Computed values

crystal, symmetry, functional, remark, result
FeV3P4, Pm, GGA-PBEsol, -, calculated band gap 0.00 eV
ordered PbHg0.5Zn0.5Se2, Pmmm, HSE06 hybrid DFT, doubtful: it includes the strain energy of another functional's geometry, formation energy -0.38 eV/atom